Computed values

Formula  Space group  Theory  Result
Tl2RuCl6  #139  r2SCAN+rVV10  mean atoms-in-molecules (AIM) charge on Tl 0.80 e; mean atoms-in-molecules (AIM) charge on Ru 1.41 e; mean atoms-in-molecules (AIM) charge on Cl -0.50 e
Ba2YGaTe5  Cmc21  r2SCAN+rVV10 shifted to the HSE06 gap  long-wavelength limit of the optical refractive index n∞ 2.75; electronic dielectric constant 7.54; real part of the complex refractive index at 589 nm 2.97; optical birefringence (λ → ∞) 0.131; birefringence at 589 nm 0.192; energy at which direct absorption first reaches 1 per micrometre 1.23 eV